Simulation summary

Crystal  Space group  Theory  Calculated minimum direct energy gap [eV]
ordered MgS0.5Se0.5  P4/mmm  LDA  2.096